DFT results

Ti4Ta2Tc3 (#107) by r²SCAN => net moment 0.00 μB/atom
AlTiTaO6 (#43) by GGA-PBE => net moment 0.00 μB/atom
SrCrMoO7 (Aem2) by r²SCAN => net moment 0.00 μB/atom
FeThI5Br (P-1) by r2SCAN+U => net moment 0.00 μB/atom
Fe5HfS8 (#166) by r²SCAN => net moment 0.15 μB/atom
KB6 (potassium hexaboride) (#221) by r²SCAN => net moment 0.00 μB/atom
BaVCl3 (#11) by r2SCAN+U+rVV10 => net moment 0.00 μB/atom
Ag2TeO3 (silver tellurite) (#147) by GGA-PBE => net moment 0.00 μB/atom
anti-Ruddlesden-Popper Sr4Sb2O (#139) by r²SCAN => net moment 0.00 μB/atom
spinel sodium tungstate by GGA-PBE => net moment 0.00 μB/atom
RbIrTe2 (R-3m) by GGA-PBE => net moment 0.00 μB/atom
Li5Ga4 (#164) by r²SCAN => net moment 0.00 μB/atom